Relaxed structures from a DFT study of Mn on Si's site in Si2N2O (Cmc21)

They can include metastable forms and reference structures, such as a clean host or a free molecule. Learned potentials proposed many of the starting structures, and made any amorphous part.

A periodic cell (MnN64O32Si63, charge -2, net moment 5 μB), relaxed in HSE06:
160
Lattice="4.4423 8.2515 -9.7118 -4.4423 -8.2515 -9.7118 -13.327 -2.7505 0" pbc="T T T"
N -1.964 -0.676 -18.672
Si -11.762 -3.569 -16.993
Si -10.442 -0.819 -16.998
Si -7.309 -0.838 -17.001
Si -1.586 -0.818 -17.001
O -13.339 -3.885 -16.77
O -8.883 -1.171 -16.737
N -11.4 -2.043 -16.265
N -6.387 -2.088 -16.24
N -2.494 -2.074 -16.246
N -6.912 0.642 -16.209
N -1.967 0.682 -16.25
Si -10.483 -4.683 -14.557
Si -7.333 -4.668 -14.563
Si -11.777 -1.905 -14.59
Si -6.014 -1.932 -14.568
Si -2.862 -1.924 -14.574
Si -10.434 0.825 -14.561
Si -7.295 0.811 -14.56
Si -1.587 0.838 -14.584
O -8.903 -4.337 -14.354
O -0.021 1.194 -14.356
O -4.437 -1.624 -14.333
O -8.867 1.13 -14.294
N -10.788 -6.247 -13.896
N -11.436 -3.416 -13.88
N -6.399 -3.432 -13.807
N -2.47 -3.424 -13.813
N -10.839 -0.677 -13.818
N -6.918 -0.692 -13.793
N -1.954 -0.671 -13.824
N -6.395 2.074 -13.807
N -2.518 2.069 -13.82
Si -10.455 -6.327 -12.184
Si -11.738 -3.582 -12.175
Si -1.565 -0.818 -12.151
Si -2.889 1.919 -12.15
Si -7.324 -6.316 -12.118
Si -6.006 -3.586 -12.137
Si -2.85 -3.575 -12.141
Si -10.464 -0.841 -12.136
Si -7.303 -0.846 -12.125
Si -6.033 1.926 -12.141
Si -1.571 4.658 -12.148
Si 1.582 4.671 -12.144
O -8.877 -6.704 -11.937
O -4.424 -3.888 -11.929
O -13.331 -3.849 -11.924
O -8.88 -1.151 -11.912
O -4.461 1.623 -11.898
O 0.007 4.345 -11.922
N -10.784 -4.81 -11.644
N -15.277 -7.575 -11.377
N -11.373 -7.59 -11.406
N -6.907 -4.822 -11.361
N -11.402 -2.056 -11.395
N -6.351 -2.072 -11.374
N -2.453 -2.079 -11.381
N -10.814 0.689 -11.389
N -6.934 0.671 -11.38
N -2.004 0.664 -11.386
N -6.414 3.425 -11.374
N -2.493 3.417 -11.385
N 1.94 6.184 -11.386
Si -16.193 -10.172 -9.705
Si -14.884 -7.415 -9.71
Si -11.721 -7.445 -9.708
Si -6.017 -7.415 -9.707
Mn -10.311 -4.557 -9.723
Si -7.191 -4.593 -9.654
Si -11.84 -1.892 -9.711
Si -5.903 -1.915 -9.713
Si -2.803 -1.888 -9.707
Si -10.452 0.821 -9.71
Si -7.299 0.802 -9.707
Si -1.577 0.865 -9.727
Si -6.025 3.573 -9.708
Si -2.884 3.565 -9.715
Si -1.593 6.3 -9.716
Si 1.561 6.329 -9.714
O -0.063 1.394 -9.607
O -13.318 -7.128 -9.495
O -4.438 -7.118 -9.469
O -4.354 -1.452 -9.514
O -8.871 1.122 -9.464
O -4.454 3.914 -9.491
O -0.015 6.623 -9.474
O -8.554 -3.997 -9.19
N -11.446 -9.015 -8.975
N -15.277 -8.922 -8.954
N -6.907 -6.169 -8.951
N -6.044 -3.459 -8.979
N -10.858 -0.662 -8.956
N -6.901 -0.712 -8.969
N -6.388 2.061 -8.957
N -2.564 2.052 -8.955
N -6.937 4.821 -8.953
N -1.936 4.781 -8.96
N 1.963 4.83 -8.958
N -10.78 -6.355 -8.916
N -2.484 -3.413 -8.946
N -11.677 -3.316 -8.895
N -1.848 -0.662 -8.946
Si -10.465 -6.338 -7.304
Si -7.325 -6.302 -7.293
Si -11.812 -3.554 -7.275
Si -5.919 -3.587 -7.278
Si -2.831 -3.564 -7.266
Si -7.312 -0.863 -7.308
Si -10.467 -0.849 -7.295
Si -1.55 -0.802 -7.252
Si -6.037 1.919 -7.277
Si -2.899 1.926 -7.276
Si -1.569 4.659 -7.285
Si 1.582 4.664 -7.289
O -8.885 -1.16 -7.069
O -8.877 -6.593 -6.96
O -4.466 1.605 -7.018
O 0.007 4.344 -7.048
O -4.371 -3.915 -6.91
O -13.358 -3.876 -6.831
N -6.959 0.654 -6.563
N -15.215 -7.553 -6.531
N -10.881 -4.826 -6.532
N -6.877 -4.815 -6.533
N -11.369 -2.059 -6.482
N -6.366 -2.083 -6.54
N -2.506 -2.043 -6.53
N -10.824 0.676 -6.53
N -1.967 0.703 -6.515
N -6.409 3.432 -6.536
N -2.503 3.43 -6.525
Si -10.472 -4.675 -4.884
Si -7.318 -4.674 -4.881
Si -6.017 -1.941 -4.862
Si -2.872 -1.918 -4.855
Si -10.45 0.821 -4.86
Si -7.307 0.795 -4.886
Si -11.756 -1.92 -4.837
Si -1.58 0.844 -4.843
O -8.891 -4.352 -4.652
O -4.446 -1.621 -4.604
O -8.877 1.126 -4.626
O -0.006 1.148 -4.588
N -11.371 -3.429 -4.084
N -6.394 -3.446 -4.104
N -2.472 -3.422 -4.103
N -10.845 -0.669 -4.081
N -6.953 -0.713 -4.119
N -1.966 -0.667 -4.093
N -2.495 2.088 -4.086
Si -11.76 -3.577 -2.424
Si -10.454 -0.828 -2.42
Si -7.31 -0.832 -2.434
Si -1.582 -0.817 -2.425
O -13.336 -3.894 -2.191
O -8.886 -1.167 -2.198
N -11.378 -2.072 -1.664
N -6.395 -2.093 -1.682
N -1.941 0.687 -1.667

A periodic cell (MnN64O32Si63, charge +1, net moment 2 μB), relaxed in HSE06:
160
Lattice="4.4423 8.2515 -9.7118 -4.4423 -8.2515 -9.7118 -13.327 -2.7505 0" pbc="T T T"
N -1.946 -0.686 -18.667
Si -11.755 -3.58 -16.997
Si -10.454 -0.828 -16.998
Si -7.31 -0.828 -16.996
Si -1.571 -0.832 -16.995
O -13.326 -3.895 -16.751
O -8.88 -1.143 -16.766
N -11.372 -2.073 -16.24
N -6.386 -2.065 -16.244
N -2.494 -2.073 -16.241
N -6.937 0.685 -16.241
N -1.95 0.677 -16.239
Si -10.454 -4.675 -14.571
Si -7.313 -4.671 -14.569
Si -11.753 -1.918 -14.574
Si -6.012 -1.919 -14.572
Si -2.871 -1.923 -14.57
Si -10.457 0.831 -14.57
Si -7.316 0.829 -14.562
Si -1.572 0.827 -14.567
O -8.886 -4.356 -14.316
O -4.442 -1.601 -14.328
O 0.002 1.14 -14.325
O -8.886 1.15 -14.327
N -10.833 -6.185 -13.809
N -11.376 -3.431 -13.808
N -6.392 -3.427 -13.816
N -2.494 -3.429 -13.813
N -10.83 -0.68 -13.814
N -6.936 -0.678 -13.814
N -1.95 -0.68 -13.812
N -6.39 2.072 -13.813
N -2.493 2.071 -13.815
Si -10.447 -6.374 -12.154
Si -11.79 -3.551 -12.155
Si -6.003 -3.569 -12.151
Si -7.298 -6.331 -12.142
Si -2.867 -3.579 -12.143
Si -10.444 -0.821 -12.148
Si -7.308 -0.828 -12.141
Si -1.591 -0.825 -12.14
Si -6.017 1.922 -12.138
Si -2.876 1.926 -12.143
Si -1.569 4.667 -12.142
Si 1.571 4.67 -12.141
O -8.879 -6.623 -11.878
O -13.34 -3.89 -11.888
O -4.438 -3.898 -11.904
O -8.88 -1.157 -11.9
O -4.446 1.603 -11.905
O 0.001 4.347 -11.898
N -15.277 -7.573 -11.385
N -11.381 -7.588 -11.393
N -10.881 -4.847 -11.388
N -6.915 -4.822 -11.389
N -11.369 -2.073 -11.384
N -6.385 -2.07 -11.385
N -2.494 -2.074 -11.382
N -10.832 0.674 -11.383
N -6.938 0.679 -11.384
N -1.96 0.68 -11.384
N -6.393 3.429 -11.385
N -2.496 3.43 -11.385
N 1.949 6.176 -11.385
Si -16.194 -10.178 -9.713
Si -11.79 -7.45 -9.74
Si -14.916 -7.424 -9.713
Si -6.004 -7.44 -9.716
Si -7.217 -4.679 -9.717
Mn -10.432 -4.636 -9.703
Si -11.778 -1.876 -9.733
Si -6 -1.909 -9.716
Si -2.869 -1.922 -9.712
Si -10.452 0.832 -9.714
Si -7.311 0.827 -9.712
Si -1.594 0.83 -9.713
Si -6.015 3.577 -9.713
Si -2.876 3.582 -9.714
Si -1.565 6.325 -9.717
Si 1.574 6.324 -9.714
O -13.337 -7.091 -9.477
O -4.439 -7.106 -9.473
O -4.434 -1.579 -9.475
O -8.883 1.142 -9.468
O -0.015 1.155 -9.482
O -4.445 3.902 -9.474
O 0.002 6.65 -9.474
O -8.81 -4.279 -9.445
N -15.274 -8.932 -8.957
N -11.367 -8.919 -8.959
N -10.852 -6.18 -8.964
N -6.921 -6.186 -8.96
N -6.343 -3.427 -8.955
N -2.503 -3.43 -8.954
N -10.831 -0.685 -8.956
N -6.938 -0.684 -8.957
N -1.944 -0.68 -8.956
N -6.39 2.069 -8.956
N -2.502 2.075 -8.954
N -6.936 4.819 -8.955
N -1.953 4.826 -8.957
N 1.946 4.816 -8.957
N -11.443 -3.423 -8.948
Si -10.451 -6.327 -7.255
Si -7.298 -6.328 -7.286
Si -6.001 -3.576 -7.273
Si -2.87 -3.58 -7.28
Si -10.456 -0.826 -7.28
Si -7.313 -0.83 -7.286
Si -1.592 -0.826 -7.281
Si -6.016 1.921 -7.285
Si -2.877 1.927 -7.282
Si -1.573 4.674 -7.286
Si 1.569 4.672 -7.285
Si -11.784 -3.585 -7.236
O -8.882 -6.643 -7.085
O -13.345 -3.915 -7.033
O -4.437 -3.909 -7.023
O -8.887 -1.156 -7.048
O -4.446 1.603 -7.037
O -0.002 4.351 -7.047
N -15.269 -7.571 -6.53
N -10.831 -4.818 -6.525
N -6.937 -4.819 -6.533
N -11.385 -2.072 -6.529
N -6.388 -2.071 -6.529
N -2.506 -2.07 -6.527
N -10.835 0.677 -6.528
N -6.94 0.678 -6.53
N -1.951 0.683 -6.529
N -6.394 3.428 -6.524
N -2.499 3.435 -6.528
Si -7.309 -4.673 -4.858
Si -6.012 -1.924 -4.857
Si -2.875 -1.923 -4.854
Si -10.459 0.83 -4.856
Si -7.321 0.823 -4.862
Si -1.575 0.827 -4.857
Si -10.453 -4.669 -4.842
Si -11.758 -1.917 -4.849
O -8.882 -4.352 -4.623
O -4.445 -1.599 -4.609
O -0.003 1.149 -4.619
O -8.887 1.151 -4.614
N -11.382 -3.428 -4.101
N -6.389 -3.431 -4.102
N -2.496 -3.432 -4.101
N -10.832 -0.679 -4.101
N -6.941 -0.682 -4.105
N -1.949 -0.681 -4.102
N -2.497 2.071 -4.1
Si -11.758 -3.58 -2.426
Si -7.32 -0.85 -2.441
Si -10.461 -0.83 -2.428
Si -1.572 -0.835 -2.433
O -13.328 -3.901 -2.19
O -8.889 -1.15 -2.184
N -11.38 -2.073 -1.673
N -6.389 -2.075 -1.675
N -1.949 0.673 -1.673

A periodic cell (MnN64O32Si63, charge +1, net moment 2 μB), relaxed in HSE06:
160
Lattice="4.4423 8.2515 -9.7118 -4.4423 -8.2515 -9.7118 -13.327 -2.7505 0" pbc="T T T"
N -1.943 -0.686 -18.667
Si -11.751 -3.579 -16.996
Si -10.451 -0.827 -16.998
Si -7.306 -0.828 -16.996
Si -1.567 -0.832 -16.995
O -13.323 -3.894 -16.751
O -8.876 -1.143 -16.766
N -11.369 -2.072 -16.24
N -6.382 -2.065 -16.244
N -2.491 -2.073 -16.241
N -6.934 0.685 -16.24
N -1.947 0.678 -16.239
Si -10.45 -4.674 -14.57
Si -7.31 -4.671 -14.568
Si -11.749 -1.918 -14.574
Si -6.009 -1.919 -14.571
Si -2.868 -1.923 -14.57
Si -10.454 0.831 -14.57
Si -7.313 0.83 -14.561
Si -1.568 0.827 -14.567
O -8.883 -4.356 -14.315
O -4.439 -1.601 -14.328
O 0.006 1.14 -14.325
O -8.882 1.151 -14.327
N -10.829 -6.184 -13.808
N -11.373 -3.43 -13.808
N -6.388 -3.426 -13.816
N -2.49 -3.429 -13.813
N -10.827 -0.679 -13.814
N -6.933 -0.678 -13.814
N -1.947 -0.68 -13.812
N -6.387 2.073 -13.813
N -2.49 2.072 -13.814
Si -10.443 -6.374 -12.154
Si -11.787 -3.55 -12.155
Si -6 -3.569 -12.151
Si -7.294 -6.331 -12.141
Si -2.864 -3.578 -12.143
Si -10.44 -0.821 -12.148
Si -7.305 -0.828 -12.141
Si -1.588 -0.825 -12.14
Si -6.013 1.923 -12.138
Si -2.873 1.926 -12.143
Si -1.566 4.667 -12.142
Si 1.574 4.671 -12.141
O -8.875 -6.622 -11.878
O -13.336 -3.889 -11.887
O -4.435 -3.897 -11.903
O -8.876 -1.157 -11.9
O -4.442 1.604 -11.904
O 0.004 4.347 -11.897
N -15.273 -7.573 -11.385
N -11.377 -7.587 -11.393
N -10.877 -4.847 -11.387
N -6.912 -4.822 -11.389
N -11.366 -2.072 -11.383
N -6.381 -2.07 -11.384
N -2.49 -2.074 -11.382
N -10.829 0.675 -11.383
N -6.935 0.679 -11.384
N -1.956 0.681 -11.383
N -6.389 3.43 -11.384
N -2.493 3.43 -11.385
N 1.952 6.176 -11.384
Si -16.191 -10.178 -9.712
Si -14.913 -7.424 -9.713
Si -11.786 -7.45 -9.739
Si -6.001 -7.44 -9.716
Si -7.213 -4.679 -9.717
Mn -10.429 -4.636 -9.703
Si -11.775 -1.875 -9.733
Si -5.996 -1.909 -9.716
Si -2.865 -1.921 -9.712
Si -10.448 0.832 -9.713
Si -7.307 0.827 -9.712
Si -1.591 0.83 -9.713
Si -6.012 3.578 -9.713
Si -2.872 3.583 -9.714
Si -1.562 6.325 -9.717
Si 1.577 6.324 -9.713
O -13.333 -7.091 -9.477
O -4.435 -7.106 -9.473
O -4.431 -1.578 -9.475
O -8.88 1.142 -9.467
O -0.011 1.155 -9.481
O -4.442 3.903 -9.474
O 0.006 6.651 -9.474
O -8.806 -4.278 -9.444
N -15.271 -8.931 -8.957
N -11.364 -8.919 -8.958
N -10.849 -6.179 -8.964
N -6.917 -6.185 -8.96
N -6.339 -3.427 -8.955
N -2.499 -3.429 -8.954
N -10.828 -0.684 -8.955
N -6.934 -0.683 -8.957
N -1.941 -0.68 -8.955
N -6.387 2.07 -8.956
N -2.499 2.075 -8.954
N -6.933 4.82 -8.955
N -1.95 4.827 -8.956
N 1.95 4.816 -8.957
N -11.439 -3.423 -8.948
Si -10.448 -6.327 -7.255
Si -7.295 -6.328 -7.286
Si -5.997 -3.576 -7.273
Si -2.867 -3.58 -7.28
Si -10.452 -0.826 -7.279
Si -7.309 -0.83 -7.285
Si -1.589 -0.826 -7.28
Si -6.013 1.922 -7.285
Si -2.873 1.928 -7.282
Si -1.57 4.675 -7.285
Si 1.573 4.672 -7.284
Si -11.781 -3.584 -7.236
O -8.878 -6.643 -7.085
O -13.342 -3.914 -7.033
O -4.433 -3.909 -7.023
O -8.883 -1.155 -7.048
O -4.442 1.604 -7.037
O 0.001 4.352 -7.047
N -15.265 -7.571 -6.53
N -10.827 -4.818 -6.525
N -6.934 -4.819 -6.533
N -11.381 -2.072 -6.528
N -6.385 -2.07 -6.528
N -2.502 -2.07 -6.527
N -10.832 0.677 -6.528
N -6.937 0.679 -6.529
N -1.948 0.684 -6.529
N -6.39 3.428 -6.524
N -2.496 3.435 -6.527
Si -7.305 -4.672 -4.857
Si -6.009 -1.924 -4.857
Si -2.871 -1.923 -4.853
Si -10.455 0.83 -4.856
Si -7.318 0.824 -4.861
Si -1.571 0.827 -4.857
Si -10.449 -4.669 -4.842
Si -11.755 -1.917 -4.848
O -8.878 -4.351 -4.623
O -4.441 -1.598 -4.608
O 0.001 1.15 -4.618
O -8.883 1.151 -4.614
N -11.378 -3.428 -4.101
N -6.385 -3.43 -4.101
N -2.493 -3.431 -4.1
N -10.828 -0.678 -4.1
N -6.937 -0.682 -4.105
N -1.946 -0.68 -4.102
N -2.493 2.071 -4.1
Si -11.754 -3.58 -2.426
Si -10.458 -0.829 -2.427
Si -7.316 -0.85 -2.44
Si -1.569 -0.835 -2.432
O -13.325 -3.901 -2.19
O -8.885 -1.15 -2.184
N -11.377 -2.072 -1.673
N -6.386 -2.075 -1.675
N -1.945 0.673 -1.673

A periodic cell (MnN64O32Si63, net moment 3 μB), relaxed in HSE06:
160
Lattice="4.4423 8.2515 -9.7118 -4.4423 -8.2515 -9.7118 -13.327 -2.7505 0" pbc="T T T"
N -1.945 -0.686 -18.667
Si -11.752 -3.577 -17
Si -10.445 -0.826 -17
Si -7.303 -0.825 -16.999
Si -1.57 -0.83 -16.995
O -13.323 -3.895 -16.759
O -8.874 -1.15 -16.764
N -11.375 -2.065 -16.249
N -6.386 -2.07 -16.24
N -2.491 -2.075 -16.242
N -6.923 0.681 -16.24
N -1.946 0.676 -16.238
Si -10.463 -4.68 -14.577
Si -7.321 -4.67 -14.561
Si -11.756 -1.92 -14.579
Si -6.015 -1.925 -14.566
Si -2.87 -1.926 -14.572
Si -10.445 0.826 -14.567
Si -7.303 0.828 -14.568
Si -1.574 0.829 -14.569
O -8.894 -4.349 -14.327
O -4.442 -1.615 -14.329
O -8.874 1.144 -14.322
O -0.001 1.151 -14.332
N -10.814 -6.208 -13.849
N -11.396 -3.435 -13.833
N -6.402 -3.426 -13.803
N -2.49 -3.43 -13.812
N -10.828 -0.683 -13.817
N -6.927 -0.677 -13.81
N -1.962 -0.675 -13.814
N -6.387 2.075 -13.813
N -2.495 2.073 -13.813
Si -10.478 -6.353 -12.171
Si -11.788 -3.578 -12.165
Si -7.323 -6.316 -12.119
Si -6.017 -3.576 -12.132
Si -2.872 -3.58 -12.142
Si -10.447 -0.836 -12.146
Si -7.303 -0.83 -12.138
Si -1.599 -0.819 -12.143
Si -6.02 1.926 -12.141
Si -2.878 1.928 -12.142
Si -1.564 4.667 -12.142
Si 1.581 4.669 -12.142
O -8.9 -6.628 -11.885
O -13.356 -3.861 -11.905
O -4.444 -3.907 -11.908
O -8.875 -1.158 -11.906
O -4.449 1.615 -11.902
O 0.008 4.349 -11.903
N -10.921 -4.863 -11.461
N -15.277 -7.572 -11.384
N -11.387 -7.594 -11.403
N -6.949 -4.806 -11.355
N -11.366 -2.084 -11.392
N -6.37 -2.064 -11.379
N -2.494 -2.075 -11.382
N -10.825 0.673 -11.387
N -6.936 0.68 -11.385
N -1.976 0.68 -11.379
N -6.399 3.43 -11.384
N -2.489 3.429 -11.383
N 1.953 6.178 -11.384
Si -16.187 -10.176 -9.714
Si -14.905 -7.419 -9.713
Si -11.769 -7.435 -9.738
Si -6.002 -7.433 -9.71
Mn -10.35 -4.644 -9.728
Si -7.223 -4.648 -9.657
Si -11.766 -1.911 -9.727
Si -5.962 -1.906 -9.712
Si -2.848 -1.908 -9.708
Si -10.452 0.824 -9.714
Si -7.308 0.82 -9.712
Si -1.574 0.837 -9.715
Si -6.014 3.575 -9.715
Si -2.87 3.579 -9.712
Si -1.569 6.326 -9.717
Si 1.575 6.324 -9.713
O -13.331 -7.095 -9.481
O -4.431 -7.115 -9.478
O -4.405 -1.522 -9.481
O -8.88 1.138 -9.47
O -0.005 1.192 -9.507
O -4.442 3.897 -9.48
O 0.002 6.644 -9.475
O -8.717 -4.227 -9.187
N -15.27 -8.928 -8.958
N -11.376 -8.929 -8.963
N -10.815 -6.217 -8.966
N -6.228 -3.433 -8.96
N -2.498 -3.424 -8.951
N -10.832 -0.682 -8.96
N -6.928 -0.692 -8.962
N -1.91 -0.675 -8.951
N -6.387 2.066 -8.961
N -2.497 2.074 -8.95
N -6.929 4.821 -8.958
N -1.95 4.823 -8.954
N 1.952 4.817 -8.959
N -6.897 -6.184 -8.946
N -11.43 -3.406 -8.938
Si -10.439 -6.324 -7.278
Si -7.295 -6.322 -7.283
Si -11.756 -3.576 -7.267
Si -5.963 -3.576 -7.27
Si -2.846 -3.572 -7.272
Si -10.453 -0.833 -7.287
Si -7.309 -0.84 -7.294
Si -1.561 -0.816 -7.272
Si -6.015 1.919 -7.289
Si -2.872 1.927 -7.279
Si -1.572 4.673 -7.282
Si 1.575 4.669 -7.287
O -8.881 -1.154 -7.051
O -8.869 -6.641 -7.045
O -13.324 -3.892 -7.002
O -4.404 -3.9 -6.974
O -4.443 1.604 -7.041
O 0.001 4.352 -7.048
N -15.245 -7.567 -6.531
N -10.83 -4.822 -6.527
N -6.905 -4.818 -6.529
N -11.376 -2.067 -6.518
N -6.376 -2.072 -6.531
N -2.482 -2.061 -6.524
N -10.831 0.676 -6.531
N -6.94 0.671 -6.545
N -1.949 0.69 -6.518
N -6.391 3.428 -6.537
N -2.496 3.434 -6.521
Si -10.451 -4.67 -4.856
Si -7.304 -4.671 -4.863
Si -11.758 -1.919 -4.851
Si -6.007 -1.927 -4.859
Si -2.864 -1.921 -4.854
Si -10.456 0.827 -4.859
Si -7.315 0.813 -4.876
Si -1.577 0.837 -4.844
O -8.877 -4.35 -4.629
O -4.437 -1.605 -4.612
O -8.883 1.141 -4.623
O -0.003 1.151 -4.606
N -11.377 -3.428 -4.099
N -6.383 -3.433 -4.101
N -2.482 -3.43 -4.101
N -10.836 -0.676 -4.098
N -6.942 -0.692 -4.112
N -1.953 -0.673 -4.095
N -2.5 2.08 -4.082
Si -11.757 -3.576 -2.429
Si -10.458 -0.828 -2.429
Si -7.318 -0.848 -2.442
Si -1.577 -0.823 -2.426
O -13.33 -3.887 -2.188
O -8.888 -1.161 -2.194
N -11.376 -2.071 -1.673
N -6.388 -2.079 -1.676
N -1.958 0.683 -1.665

A periodic cell (MnN64O32Si63, charge -1, net moment 4 μB), relaxed in HSE06:
160
Lattice="4.4423 8.2515 -9.7118 -4.4423 -8.2515 -9.7118 -13.327 -2.7505 0" pbc="T T T"
N -1.95 -0.682 -18.67
Si -11.756 -3.572 -17
Si -10.444 -0.823 -16.998
Si -7.308 -0.836 -17.002
Si -1.574 -0.826 -16.998
O -13.328 -3.899 -16.767
O -8.88 -1.16 -16.739
N -11.389 -2.056 -16.254
N -6.39 -2.083 -16.239
N -2.495 -2.073 -16.243
N -6.914 0.664 -16.243
N -1.942 0.677 -16.241
Si -10.474 -4.681 -14.571
Si -7.328 -4.669 -14.559
Si -11.763 -1.915 -14.58
Si -6.02 -1.93 -14.567
Si -2.872 -1.926 -14.573
Si -10.439 0.828 -14.569
Si -7.297 0.823 -14.58
Si -1.578 0.832 -14.573
O -8.901 -4.347 -14.334
O -4.446 -1.623 -14.331
O -8.869 1.14 -14.322
O -0.008 1.163 -14.333
N -10.81 -6.22 -13.867
N -11.409 -3.428 -13.845
N -6.408 -3.429 -13.797
N -2.487 -3.428 -13.811
N -10.831 -0.677 -13.82
N -6.925 -0.68 -13.809
N -1.969 -0.672 -13.819
N -6.393 2.078 -13.823
N -2.504 2.073 -13.818
Si -10.488 -6.347 -12.174
Si -11.785 -3.571 -12.162
Si -6.033 1.932 -12.152
Si -7.333 -6.311 -12.113
Si -6.02 -3.58 -12.125
Si -2.868 -3.582 -12.138
Si -10.456 -0.834 -12.143
Si -7.305 -0.831 -12.138
Si -1.602 -0.816 -12.147
Si -2.889 1.926 -12.15
Si -1.565 4.659 -12.148
Si 1.583 4.674 -12.147
O -8.903 -6.64 -11.908
O -4.443 -3.91 -11.91
O -13.363 -3.841 -11.917
O -8.878 -1.155 -11.91
O -4.462 1.626 -11.909
O 0.01 4.345 -11.917
N -10.925 -4.86 -11.515
N -15.267 -7.571 -11.38
N -11.38 -7.607 -11.405
N -11.388 -2.062 -11.399
N -6.362 -2.061 -11.378
N -2.489 -2.077 -11.383
N -10.814 0.688 -11.393
N -6.938 0.681 -11.389
N -2.006 0.673 -11.382
N -6.411 3.431 -11.384
N -2.49 3.422 -11.386
N 1.944 6.186 -11.387
N -6.956 -4.803 -11.344
Mn -10.288 -4.629 -9.771
Si -16.182 -10.171 -9.714
Si -14.873 -7.415 -9.712
Si -11.72 -7.448 -9.719
Si -6.003 -7.428 -9.708
Si -11.8 -1.891 -9.717
Si -5.942 -1.907 -9.713
Si -2.827 -1.9 -9.706
Si -10.45 0.834 -9.716
Si -7.304 0.819 -9.715
Si -1.58 0.854 -9.724
Si -6.019 3.577 -9.718
Si -2.877 3.571 -9.715
Si -1.582 6.306 -9.717
Si 1.566 6.332 -9.715
Si -7.225 -4.639 -9.633
O -0.039 1.302 -9.564
O -13.302 -7.106 -9.482
O -4.428 -7.116 -9.479
O -4.385 -1.505 -9.485
O -8.874 1.145 -9.472
O -4.447 3.911 -9.493
O -0.009 6.638 -9.477
O -8.665 -4.195 -9.098
N -11.423 -8.992 -8.972
N -15.262 -8.924 -8.958
N -10.719 -6.324 -8.97
N -6.178 -3.437 -8.967
N -2.476 -3.418 -8.952
N -10.846 -0.653 -8.962
N -6.917 -0.693 -8.968
N -1.883 -0.667 -8.953
N -6.384 2.067 -8.962
N -2.537 2.062 -8.952
N -6.93 4.824 -8.958
N -1.938 4.794 -8.958
N 1.955 4.83 -8.96
N -6.889 -6.186 -8.939
N -11.504 -3.333 -8.934
Si -10.43 -6.335 -7.312
Si -7.3 -6.316 -7.279
Si -11.763 -3.553 -7.301
Si -5.946 -3.575 -7.274
Si -2.832 -3.564 -7.275
Si -10.461 -0.834 -7.296
Si -7.311 -0.844 -7.302
Si -1.546 -0.806 -7.268
Si -6.025 1.922 -7.285
Si -2.886 1.926 -7.277
Si -1.57 4.663 -7.283
Si 1.578 4.669 -7.289
O -8.883 -1.151 -7.066
O -8.858 -6.623 -6.975
O -4.387 -3.893 -6.965
O -4.456 1.605 -7.026
O 0.004 4.347 -7.046
O -13.326 -3.872 -6.946
N -10.847 -4.824 -6.552
N -6.95 0.669 -6.553
N -15.236 -7.561 -6.533
N -6.881 -4.817 -6.529
N -11.368 -2.057 -6.504
N -6.374 -2.072 -6.537
N -2.482 -2.051 -6.529
N -10.825 0.682 -6.531
N -1.957 0.696 -6.516
N -6.398 3.433 -6.538
N -2.5 3.43 -6.52
Si -10.462 -4.671 -4.889
Si -7.311 -4.671 -4.873
Si -11.757 -1.919 -4.851
Si -6.011 -1.932 -4.862
Si -2.864 -1.917 -4.859
Si -10.457 0.826 -4.859
Si -7.315 0.806 -4.88
Si -1.579 0.844 -4.843
O -8.885 -4.35 -4.649
O -4.439 -1.612 -4.616
O -8.883 1.135 -4.622
O -0.005 1.152 -4.599
N -11.375 -3.429 -4.101
N -6.388 -3.438 -4.105
N -2.475 -3.423 -4.105
N -10.843 -0.671 -4.091
N -6.946 -0.701 -4.117
N -1.961 -0.666 -4.095
N -2.498 2.086 -4.077
Si -11.759 -3.573 -2.435
Si -10.454 -0.827 -2.428
Si -7.314 -0.849 -2.441
Si -1.582 -0.814 -2.426
O -13.335 -3.88 -2.193
O -8.887 -1.173 -2.203
N -11.375 -2.07 -1.673
N -6.39 -2.092 -1.681
N -1.958 0.689 -1.664
